Calculations on the transition state of the gas-phase reaction HfCpCl3 + Si(NH2)4 → Hf(NH2)Cl3 + Si(NH2)3(cyclo[CHCHCHCHCH]) (singlet path, step 1 of 2; second reactant: a molecular model of an amino group; surface modeled: silicon nitride) with ωB97X-D3(BJ) (remark: another of the model's groups binds in the highest saddle, which may lie too low) yield an imaginary-mode wavenumber (magnitude) of 147 1/cm, a d(Hf–N) of the additional bond between the reactants of 2.34 Å, a Mayer bond index of the additional Hf–N bond joining the two reactants of 0.48, a d(C–Si) of the additional bond between the reactants of 2.57 Å, a Mayer bond index of the additional C–Si bond joining the two reactants of 0.26 and a Hirshfeld partial charge summed over the first reactant's atoms of -0.22 e.

With ωB97X-D3(BJ), we obtain for the transition state of the gas-phase silylation Ni(tmeda)Cl2 + Si2H6 → Ni(tmeda)(SiH3)Cl + SiH3Cl (singlet path; tmeda: tetramethylethylenediamine) an imaginary-mode wavenumber (magnitude) of 67 1/cm, a d(Ni–Si) of the additional bond between the reactants of 2.80 Å, a Mayer bond index of the additional Ni–Si bond joining the two reactants of 0.18, a d(Cl–Si) of the additional bond between the reactants of 2.71 Å, a Mayer bond index of the additional Cl–Si bond joining the two reactants of 0.21 and a Hirshfeld partial charge summed over the first reactant's atoms of 0.02 e.

Calculations on the transition state of the gas-phase oxidative addition Ir(hfac)(CO)2 + H2 → IrH2(hfac)(CO)2 (singlet path; hfac: hexafluoroacetylacetonate) with ωB97X-D3(BJ) yield an imaginary-mode wavenumber (magnitude) of 200 1/cm and a Hirshfeld partial charge summed over the first reactant's atoms of -0.08 e.

With ωB97X-D3(BJ), we obtain for the transition state of the gas-phase ligand exchange TiCpCl3 + Al(CH3)3 → Ti(CH3)CpCl2 + Al(CH3)2Cl (singlet path, step 2 of 2) an imaginary-mode wavenumber (magnitude) of 80 1/cm and a Hirshfeld partial charge summed over the first reactant's atoms of -0.04 e.

Calculations on the gas-phase PtCl2(CO)2 + HCl → PtHCl3(CO)2 oxidative addition transition state (singlet pathway) with ωB97X-D3(BJ) yield an imaginary-mode wavenumber (magnitude) of 883 1/cm and a Hirshfeld partial charge summed over the first reactant's atoms of 0.11 e.

Calculations on the gas-phase CuCl + HCl → CuHCl2 oxidative addition transition state (triplet pathway) with ωB97X-D3(BJ) yield an imaginary-mode wavenumber (magnitude) of 695 1/cm, a Hirshfeld partial charge summed over the first reactant's atoms of 0.13 e and an integrated spin density on the atoms of reactant 1 of 1.49.

Calculations on the CH3CH2OH + cyclo-(OSiH2OSiH2OSiH2) → CH3CH2OSiH2OSiH2OSiH2OH transition state (gas phase) (singlet path; second reactant: a molecular model of a siloxane ring of three Si; surface modeled: silica) with ωB97X-D3(BJ) yield an imaginary-mode wavenumber (magnitude) of 825 1/cm and a Hirshfeld partial charge summed over the first reactant's atoms of 0.22 e.

With ωB97X-D3(BJ), we obtain for the gas-phase IrH(CO)3 + HCl → IrH2Cl(CO)3 oxidative addition transition state (singlet pathway) an imaginary-mode wavenumber (magnitude) of 695 1/cm and a Hirshfeld partial charge summed over the first reactant's atoms of 0.07 e.